Task: estimate the LDA result for a (10-10)-oriented Co2NiSi6 surface [P-3m1] (6.5 Å thick layer).
Answer: near-Fermi-level density of states (DOS, window half-width ≈ 0.2 eV) 0.501 states/eV per atom